DFT results

| Formula | Symmetry | Theory | Result |
|---|---|---|---|
| NaMnInCl4 | P21/m | HSE06 | computed band gap 4.2 eV |
| libethenite-type Co2(PO4)(OH) | - | r2SCAN+U | nearest neighbours (H–O) 0.96 Å; nearest neighbours (P–O) 1.54 Å; nearest neighbours (Co–O) 2.02 Å |
| triclinic TlCoCl4 | P-1 | r2SCAN+U+rVV10 | mean electron effective mass 13.00 electron masses |
| trigonal SrCaAg2P2 | P-3m1 | HSE06 | computed least direct gap 0.90 eV; computed band gap with spin-orbit coupling 0.83 eV |